cubic Al2 Ga1 Nb12 Sn1 (space group Fm3̄)
functional: WC
remark: doubtful: it includes the strain energy of another functional's geometry
alloy formation enthalpy from the Pm3̄ parent compounds Nb₆AlGa and Nb₆AlSn: -0.909 meV/atom